Simulation summary

Task: estimate the RPBE result for the vacancy-mediated Si self-diffusion jump in Ni2Si (Pnma) (3.2 Å jump with fractional vector 0.42, -0.5, -0.23) (remark: not checked against measurements).
Answer: migration barrier 2.45 eV

Q: What does r²SCAN+rVV10 give for a shorted capacitor of polar (Pca21) Hf0.5Zr0.5O2 (111) between Ru(0001) electrodes (8 cation planes thick, ordered alloy, hcp Ru strained to fit the film, abrupt single-domain model, polarization counted from cubic fluorite, at the interface that the polarization points away from) (remark: not checked against measurements)?
A: The vertical distance between the outermost film cations and the electrode's surface plane is 2.89 Å, the buckling of the interfacial electrode plane is 0.15 Å, the areal Bader charge density of the nearer half of the electrode is 1.34 e/nm², the mean QTAIM charge of the outermost O atoms in the film is -1.24 e and the maximum vertical offset Δz of the film's O from its outermost cations (positive toward the electrode) is 0.98 Å.

Q: What does transition-state theory on rev-vdW-DF2//r²SCAN+rVV10 give for the reaction O-H* + MoO2Cl2 → O-MoO2Cl* + HCl at a full inhibitor layer of acetic acid (bound by AcOH + OH* → C2H3O2* + H2O; 3.4 per nm²), less one molecule per cell, on amorphous SiO2 with 4.1×10¹⁴ OH/cm² (1.45 nm² cell, gas at 10 Pa) (remark: not checked against measurements; an unconfirmed saddle; one patch of a glass that a learned potential made; the slab has a lower form; with estimated vibrations)?
A: The Arrhenius activation energy at 400 °C, relative to the adsorbed state is 0.74 eV, the log10 of the surface reaction rate constant relative to the adsorbed state, k in s⁻¹, T = 400 °C is 7.7, the base-10 logarithm of the reverse rate coefficient in s⁻¹ at 400 °C is 10.7 and the log10 of the reaction probability per surface collision at 400 °C is -5.2.

Q: What does RPBE ΔSCF on r²SCAN+rVV10 geometries give for an N atom (in C2H8NSi; bonded to 2 C and Si, and to Mo of the surface) of reacted SiH3(NMe2) (split into C2H8NSi (on Mo and O) and H (on Mo)) on Mo(110), with half a layer of O in threefold hollows (2×1) (coverage 0.89 per nm²) (remark: not checked against measurements; other products may be lower)?
A: The core-level N 1s binding-energy shift (relative to N bonded to 2 C and Si in gaseous SiH3(NMe2), after adding the adsorbate-free surface's work function) is -0.13 eV.

Q: What does transition-state theory on rev-vdW-DF2//r²SCAN+rVV10 give for tricarbonyl(cycloheptatriene)molybdenum adsorbed on a full inhibitor layer of butylphosphonic acid (bound by BuPO3H2 → PC4H10O3* + ½ H2; 5.6 per nm²), less one molecule per cell, on TiN(100) (clean surface) (1.78 nm² cell, gas at 10 Pa) (remark: not checked against measurements; its electronic state is in doubt; with estimated vibrations)?
A: The common logarithm of the fraction of sites occupied by the intact molecule at equilibrium at 250 °C, disregarding reactions is -10.3.

Task: estimate the r2SCAN result for an O atom (neighbours Ga at 1.83 Å (which has 3 O), In at 2.16 Å (5 O), In at 2.29 Å (5 O); 2.95 Å from the defect) at an O vacancy (charge +1; the missing O was bonded to 3 In and 1 Ga; nearest metals Ga at 1.9 Å, In at 2.3 Å, In at 2.5 Å, In at 2.8 Å and In at 3.5 Å) in amorphous In-Ga-Zn oxide (In:Ga:Zn = 10:1:1) (remark: a learned potential made the glass; this form is never the stable one in HSE06).
Answer: s-like net spin within the atom's PAW radius 0.005 electrons and p-orbital spin population in the atom's PAW sphere 0.062 electrons

Q: What does LAK on r²SCAN geometries give for an O atom (bonded to 1 In and 2 Ga; 3.83 Å from the defect) at an O vacancy holding two H (charge +2; as one H on metal and a hydroxyl; the missing O was bonded to 3 In and 1 Zn; nearest metals In at 2.0 Å, Zn at 2.1 Å, In at 2.3 Å, In at 2.7 Å and Ga at 3.1 Å) in amorphous phase of In-Ga-Zn-O with 4:2:3 cation stoichiometry (remark: such values missed their lab check; a learned potential made the glass; the sign means little, as η is near 1)?
A: The oxygen-17 quadrupolar coupling C_Q is -4.21 MHz.

Q: What does transition-state theory with Eckart tunneling on PW6B95-D3(BJ)//ωB97X-D3(BJ) give for the insertion SiH4(g) + GeH2(g) → GeH3SiH3(g) (remark: the same calculation in ωB97M-V missed its lab check on rates; overstated, as the saddle lies below the reactants; may be far slower at low pressure)?
A: The log10 k at 100 °C (high-pressure limit, k in cm³ molecule⁻¹ s⁻¹) is -9.9, the log10 k at 200 °C (high-pressure limit, k in cm³ molecule⁻¹ s⁻¹) is -10.3, the log10 k at 300 °C (high-pressure limit, k in cm³ molecule⁻¹ s⁻¹) is -10.6 and the log10 k at 400 °C (high-pressure limit, k in cm³ molecule⁻¹ s⁻¹) is -10.7.

Task: estimate the PBEsol on r²SCAN+rVV10 geometries result for a free-standing (101) film of 6 cation layers cut from tetragonal (P42/nmc) HfO2 (indexed on a 3.6 × 3.6 × 5.2 Å cell, bare, doped with 1 N for O and 1 F for O per 45 Å² cell, dopants in the middle layers) (remark: not checked against measurements; the doped film is only metastable).
Answer: solution energy (taking up HF and NH3 and giving off H2O) 1.892 eV per N and absolute change on doping in the vacuum-level difference between the two faces 0.09 eV

Task: estimate the HSE06 result for NH at the S site of a free-standing CdI2-type (1T) HfS2 monolayer (remark: such sites, shapes and spins missed their lab check).
Answer: total magnetic moment (spin only) in charge state +2 0.0 μ_B and total magnetic moment (spin only) in charge state 0 0.0 μ_B

Task: estimate the B3LYP-D4/C-PCM result for the second intermediate in the aqueous cleavage of the Si-O bond of Si(OPO(OH)2)(OSiH3)2-OSiH3 (a cluster model of SiO2) by water (helped by H3PO4) (3 further explicit waters, etchant at 1 mol/L, associative path; at this point: adduct).
Answer: r(Si–O_leaving) 1.645 Å

Q: What does PBEsol give for Y,F-codoped t-ZrO2 (P42/nmc) with 6.25% Y on the cation sublattice and 3.12% F on the anion sublattice (stress-free, one quasi-random Zr30Y2O62F2 cell) (remark: not checked against measurements)?
A: The mean electronic dielectric constant is 5.43.

Q: What does r²SCAN+rVV10 with HSE06 band edges give for Au replacing Sn in alpha-SnO (P4/nmm) (with the pure elements as reservoirs) (remark: an unsure finite-size correction; not converged with the cell's size; not checked against measurements)?
A: The defect formation enthalpy with the Fermi energy at midgap is 2.61 eV and the energetically most favorable charge state, Fermi level halfway between VBM and CBM is -1 e.

Q: What does LDA on r²SCAN+rVV10 geometries give for wurtzite AlN with a V_Al–O_N pair at the 180° (21-30) domain boundary (an IDB* with a kink every 2½ cells, whose step moves those kinks, charge -2, defect at (0.333, 0.667, 0) and (0.333, 0.667, -0.5) of the non-polar parent's cell, one defect per 82 Å² of wall) (remark: not checked against measurements)?
A: The DW migration barrier, defect-free, same wall area is 0.976 eV.

Task: estimate the r²SCAN+rVV10 result for the etch reaction Cu(s) + 2 Hhfac(g) → Cu(hfac)2(g) + H2(g) of solid copper (Fm-3m).
Answer: energy of the overall reaction per atom removed 0.80 eV

Q: What does HSE06-D3(BJ)//r²SCAN+rVV10 give for ethanol adsorbed on Si(100)-(2×1), with one H on each dimer atom (1.18 nm² cell) (remark: not checked against measurements)?
A: The E_ads of the molecule (negative = bound) is -0.33 eV.

Task: estimate the rev-vdW-DF2 result for Ir(C2H5)F5* → IrF5* + C2H5* on Ir(111) (remark: this method missed its lab check; only an estimate, as no saddle converged).
Answer: barrier height from the adsorbed reactant to the transition state 1.49 eV

Task: estimate the LAK ΔSCF on r²SCAN geometries result for an O atom (bonded to 2 Hf at 2.03 to 2.08 Å and 1 W at 2.04 Å; 2.1 Å into the orthorhombic Hf0.5Zr0.5O2 from the electrode's outer plane that the polarization points towards) in a stack of orthorhombic Hf0.5Zr0.5O2 film between (001)-oriented tungsten electrodes (remark: atoms' shifts narrowly missed their lab check; one small model of the interface; the shift's zero is unsure by a few tenths of an eV).
Answer: O 1s CLS (ref. mean BE in o-Hf0.5Zr0.5O2, 3–5.5 Å away from the metal) -0.22 eV

Q: What does transition-state theory on HSE06-D3(BJ)//r²SCAN+rVV10 give for the reaction [CH3O3S]* + Mo(CO)6 → [CH3O3S]Mo(CO)5* + CO at a full inhibitor layer of methanesulfonic acid (bound by MeSO3H + NH2* → CH3SO3* + NH3; 3.4 per nm²), less one molecule per cell, on amorphous Si3N4 surface with 4.3 NH2 nm⁻² and 4.3 NH nm⁻² (1.16 nm² cell, gas at 10 Pa) (remark: not checked against measurements; its edge-sharing tetrahedra may be unusually reactive; one patch of a glass that a learned potential made; the slab has a lower form; with estimated vibrations)?
A: The log10 of the site-normalised net rate (s⁻¹) at 150 °C, parallel reactions not considered is -11.1, the log10 of the site-normalised net rate (s⁻¹) at 250 °C, parallel reactions not considered is -9.0 and the log10 of the site-normalised net rate (s⁻¹) at 350 °C, parallel reactions not considered is -7.5.

Q: What does detailed balance with unit sticking on r²SCAN+rVV10//rev-vdW-DF2 give for the Al(N(CH3)2)2Cl surface species on the Al-terminated (100) facet of RuAl (remark: the same calculation in rev-vdW-DF2 missed its lab check on binding energies)?
A: The desorption rate constant at 200 °C, log10(k/s⁻¹) is -14.7, the desorption rate constant at 300 °C, log10(k/s⁻¹) is -8.7 and the desorption rate constant at 400 °C, log10(k/s⁻¹) is -4.4.

Task: estimate the transition-state theory on HSE06-D3(BJ)//r²SCAN+rVV10 result for the reaction NH2* + EtOH → OEt* + NH3 (EtOH = ethanol) on AlN(0001) with 0.75 ML NH2 + 0.25 ML NH3 on the surface Al atoms (1.00 nm² cell, gas at 10 Pa) (remark: r2SCAN+rVV10 missed its lab check on sticking probabilities; an unconfirmed saddle; the polar slab has an unscreened field; with estimated vibrations).
Answer: Arrhenius activation energy at 250 °C, relative to the adsorbed state 2.85 eV, log10 of the surface reaction rate constant relative to the adsorbed state, k in s⁻¹, T = 250 °C -14.5 and log10 of the reaction probability per surface collision at 250 °C -30.0

Task: estimate the PBE0-D3(BJ)//ωB97X-D3(BJ) result for the reaction CH2I2(g) + e⁻ → CH2I(g) + I⁻(g) (remark: not checked against measurements).
Answer: thermodynamic threshold (T = 0 K) -0.84 eV

Task: estimate the ωB97M-V/SMD//B3LYP-D4 result for the wet-etch step in which aqueous F⁻ with NH4⁺ cleaves the Si-Si bond of Si(SiH3)F2-SiH3 (cluster model of Si) (3 further explicit waters, etchant at 1 mol/L, its parts already together, associative path) (remark: this method missed its lab check; in ωB97M-V/SMD it lies below a neighboring minimum, so is no barrier from that side).
Answer: ΔG(TS3, 2 H transfers) vs. separated reactants at 25 °C 37.1 kJ mol⁻¹

Q: What does r²SCAN with semicore states give for an O atom (bonded to 3 In and 1 Zn at 1.99 to 2.27 Å) in amorphous phase of In-Ga-Zn-O with 3:2:1 cation stoichiometry (defect-free, quenched sample 2) (remark: such values missed their lab check; a learned potential made the glass)?
A: The oxygen-17 quadrupolar coupling C_Q is 1.75 MHz.

Task: estimate the PBEsol + a Boltzmann size-effect model result for InPd3 (Pm-3m) (averaged over orientations, single crystal with fully diffuse surfaces) (remark: not checked against measurements; its bulk resistivity comes from a calculation that missed its lab check).
Answer: electrical resistivity at T = 295 K for a square cross-section interconnect line with 5 nm width 30.9 μΩ cm, electrical resistivity at T = 295 K for a square cross-section interconnect line with 10 nm width 20.8 μΩ cm, electrical resistivity at T = 295 K for a square cross-section interconnect line with 20 nm width 15.6 μΩ cm and electrical resistivity at T = 295 K for a square cross-section interconnect line with 50 nm width 12.4 μΩ cm

Task: estimate the rev-vdW-DF2 result for SiH2CH2CHCH2 adsorbed on Si-terminated MnP-type RhSi(011) (axes b < a < c).
Answer: q_Bader(ads) -0.38 e, work function change upon adsorption at one adsorbate per 1.58 nm² -0.28 eV and highest adsorbate normal-mode frequency (harmonic approximation) 3038 cm⁻¹

Task: estimate the r2SCAN result for interstitial chlorine in amorphous gallium zinc oxide (Ga:Zn = 1:2) (charge -1, as a chloride ion, with Cl bonded to Zn at 2.41 Å, Zn at 2.42 Å, Zn at 2.47 Å) (remark: a learned potential made the glass).
Answer: maximum harmonic wavenumber ν̃_max of the defect atoms, host held fixed 236 cm⁻¹ and Bader partial charge on that chlorine -0.64 e

Q: What does rev-vdW-DF2 give for the reaction Al(C2H5)3* → Al(C2H5)2* + C2H5* on Al/Ni-terminated NiAl(110) precovered with 2.1 CH2CHCH2 per nm² (0.94 nm² cell) (remark: this method missed its lab check on clean surfaces' barriers; only an estimate, as no saddle converged)?
A: The barrier height from the adsorbed reactant to the transition state is 0.25 eV, the transition-state level on the energy profile, with the gas-phase reactant as zero is -0.84 eV and the ΔE_TS relative to the clean surface (gas-phase reference for both) is 0.15 eV.

Task: estimate the r²SCAN-D4/SMD//B3LYP-D4 result for the aqueous cleavage of the Si-N bond of SiF3-NHSiH3 (a cluster model of silicon nitride) by acetic acid (3 further explicit waters, etchant at 1 mol/L, associative path) (remark: this method missed its lab check; ωB97M-V's Si-N barriers are far below those from measured etch rates).
Answer: Gibbs free energy barrier at 25 °C (largest rise from the reactants or any preceding minimum, including off-path minima) 38.9 kJ mol⁻¹ and common logarithm of the transition-state theory (TST) rate per bond per second in 1 molar etchant at 25 °C 6.0

Q: What does ωB97X-D3(BJ) give for the gas-phase protolysis InCl3 + N2H4 → In(NH2NH)Cl2 + HCl?
A: The r_In–N (new bond in product 1) is 1.98 Å, the Mayer bond order of the first product's new indium–nitrogen bond is 1.12, the q_In (Hirshfeld, product 1) is 0.67 e, the d(H–Cl) of the new bond in the second product is 1.28 Å and the BO_Mayer(H–Cl) of the new bond in product 2 is 0.99.

Q: What does HSE06 give for Cu replacing Ti in rutile (TiO2) (charge 0, spin 3/2, about C1 symmetry, nucleus: O with 3 Ti at 1.91 to 2.00 Å, 3.54 Å from the atom with the most spin, mean of 2 alike) (remark: a lower, rearranged state exists)?
A: The p-orbital spin population in the atom's PAW sphere is 0.025 electrons.

Q: What does ωB97M-V/SMD//B3LYP-D4 give for the first transition state in the aqueous cleavage of the W-O bond of WO2(OH)-OWO2OH (a cluster model of WO3) by NH2OH (by its O) (3 further explicit waters, etchant at 1 mol/L, a path on which the metal first binds the new group; at this point: W-O forms and H transfer)?
A: The W(central)–O(leaving) Wiberg index is 0.88, the intrinsic atomic orbital partial charge on the central tungsten atom is 2.07 e and the IAO-derived partial atomic charge on the O being displaced is -0.83 e.